InP:Hg (F-43m, N_Hg = 3.1×10²⁰ cm⁻³, 1.56% of In sites) (periodic dopant array, charge state q = 0, cell fixed to the undoped r2SCAN+rVV10 lattice, no SOC) was studied in LAK on r2SCAN geometries (remark: not checked against measurements), where its valence band maximum relative to the Fermi level equals 0.097 eV and its conduction band edge energy measured from the Fermi level equals 1.621 eV.
InSb:Si (F-43m, N_Si = 4.5×10²⁰ cm⁻³, 3.12% of Sb sites) (periodic dopant array, charge state q = 0, cell fixed to the undoped r2SCAN+rVV10 lattice, no SOC) was studied in TASK on r2SCAN geometries (remark: not checked against measurements), where its Fermi level position below the VBM in a rigid-band model of the undoped host with the same number of holes equals 0.210 eV and its DOS at the Fermi level in the rigid-band approximation (undoped host, same hole density) equals 3.4e+21 per eV per cm³.